Simulation summary

Calculations on orthorhombic Al5N2PSb2 (space group #44) with SevenNet-l3i5 (machine-learned potential) yield a θ_D from the mean sound velocity of 275.5 K.